| formula | space group | method | remark | ΔE_f [eV per atom] |
|---|---|---|---|---|
| Fe2NiGa | F-43m | PET-OMat-S (machine-learned potential) | - | -0.2 |
| ScPdAg | Cmcm | r²SCAN+SOC | doubtful: it includes the strain energy of another functional's geometry | -0.6 |